DFT results

## In2BiTe in R-3m, neutral Bi interstitial, 28-atom cell
GGA-PBEsol results
remark: doubtful
density of electronic states g(E) within roughly 0.4 eV on either side of the Fermi level: 0.392 states/eV per atom

## Fe<sub>6</sub>Pt<sub>5</sub>Ni in Immm, no. 71
GGA-PBEsol results
density of electronic states g(E) within roughly 0.4 eV on either side of the Fermi level: 0.784 states/eV per atom
spin polarization near E<sub>F</sub>: -27.40 %
polycrystalline shear modulus in the Voigt-Reuss-Hill approximation: 106.7 GPa
Hill-averaged Young's modulus: 277.2 GPa
largest single-site spin moment (m<sub>max</sub>): 2.855 μ_B
Voigt-Reuss-Hill Poisson ratio ν<sub>VRH</sub>: 0.299